Calculated properties

compound; system; functional; remark; result
sinoite (N2OSi2); P-for-O substitution; r²SCAN with HSE06 band edges; this method missed its lab check on levels; "ZPL position for electron capture by a center of charge 0 3.55 eV; relaxation energy E_rel (electron capture, initial charge 0) 0.98 eV; average phonon energy ⟨ħω⟩ for electron trapping at a defect of charge 0 72 meV; lower limit of the Huang-Rhys parameter for electron capture at q = 0 13.5; classical barrier for nonradiative electron capture in the 0 charge state 1.70 eV; photoluminescence linewidth at 300 K for recombination of a conduction-band electron with the defect in charge state 0 0.66 eV"
the aqueous oxidation of the Si-H bond of Si(OH)2F-H by peracetic acid; 3 further explicit waters, etchant at 1 mol/L, multistep oxidation; LC-ωPBE-D3(BJ)/SMD//B3LYP-D4; "this method missed its lab check; the change with temperature is unreliable"; log10 of the per-bond transition state theory rate in s⁻¹ at 80 °C in 1 M etchant -5.4
bare copper(111); "reaction Hf(MeCp)2Me(OMe) → Hf(MeCp)2(OMe)* + Me* (Hf(MeCp)2Me(OMe) = methoxo(methyl)bis(methylcyclopentadienyl)hafnium) at a full inhibitor layer of 3-hexyne (bound by hexyne → C6H9* + ½ H2; 2.7 per nm²), supercell area 1.48 nm², p_gas = 10 Pa"; transition-state theory on rev-vdW-DF2//r²SCAN+rVV10; "not checked against measurements; a product has no bond to the surface, and might desorb; an unconfirmed saddle; the inhibitors move aside, over an unknown barrier; with estimated vibrations"; "base-10 logarithm of the per-site net rate in s⁻¹ at 150 °C, assuming no competing reactions -28.8; base-10 logarithm of the per-site net rate in s⁻¹ at 250 °C, assuming no competing reactions -24.6; base-10 logarithm of the per-site net rate in s⁻¹ at 350 °C, assuming no competing reactions -22.9"
the aqueous cleavage of the Mo-O bond of MoO2(OH)-OMoO2OH (a cluster model of MoO3) by H2O2 (keeping its O-O bond); 3 further explicit waters, etchant at 1 mol/L, a path on which the metal first binds the new group; ωB97M-V/C-PCM//B3LYP-D4; "this method missed its lab check; in ωB97M-V/SMD it lies below a neighboring minimum, so is no barrier from that side; includes the metal's uptake of water; the metal may hold too few waters; forms with a further bridge, which can be much lower, were left out"; Gibbs free energy of the second transition state (H transfer) relative to the separated reactants at 25 °C 36.8 kJ/mol